Q: What does r2SCAN+rVV10 give for BiTa2TeSe3 in R3m?
A: The theoretical density is 9.19 g cm⁻³, the decomposition energy ΔEd (compound minus competing phases) is 37 meV/atom, the atomisation energy per atom is 4.93 eV atom⁻¹ and the total density of states (TDOS) at EF is 0.47 per eV per atom.

Task: estimate the r²SCAN result for triclinic PbB2O2F4 in #1.
Answer: theoretical density 5.08 g cm⁻³, decomposition energy ΔEd (compound minus competing phases) 45 meV/atom and atomisation energy per atom 5.42 eV atom⁻¹

Task: estimate the r²SCAN result for tetragonal SrMo2P2 (strontium molybdenum phosphide) in #139.
Answer: theoretical density 5.75 g cm⁻³, decomposition energy ΔEd (compound minus competing phases) 81 meV/atom, atomisation energy per atom 4.69 eV atom⁻¹ and total density of states (TDOS) at EF 0.53 per eV per atom

Q: What does r2SCAN+rVV10 give for monoclinic BaSi3 (barium silicide) in #11?
A: The theoretical density is 3.81 g cm⁻³, the decomposition energy ΔEd (compound minus competing phases) is 90 meV/atom, the atomisation energy per atom is 4.43 eV atom⁻¹ and the total density of states (TDOS) at EF is 0.23 per eV per atom.

Task: estimate the vdW-DF3-opt2 result for trigonal InSi2SCl in #156.
Answer: theoretical density 3.22 g cm⁻³ and decomposition energy ΔEd (compound minus competing phases) 82 meV/atom

Task: estimate the r2SCAN+rVV10 result for triclinic ZrS3C2N2 in #1.
Answer: theoretical density 2.45 g cm⁻³ and atomisation energy per atom 5.41 eV atom⁻¹

Task: estimate the r²SCAN result for Ba2PbSnO6 in Fm-3m.
Answer: theoretical density 7.75 g cm⁻³, decomposition energy ΔEd (compound minus competing phases) 12 meV/atom, atomisation energy per atom 4.90 eV atom⁻¹ and total density of states (TDOS) at EF 0.01 per eV per atom

Task: estimate the r²SCAN result for Zr6RuSb2 in P-62m.
Answer: theoretical density 7.56 g cm⁻³, decomposition energy ΔEd (compound minus competing phases) 7 meV/atom, atomisation energy per atom 5.72 eV atom⁻¹ and total density of states (TDOS) at EF 0.96 per eV per atom